When MgAs4 (P41212) is measured, the formation enthalpy is -126 kJ/mol (298 K).
Q: What does r2SCAN+rVV10 give for tetragonal MgAs4 (P4_12_12)?
A: The enthalpy of formation is -0.3 eV per atom.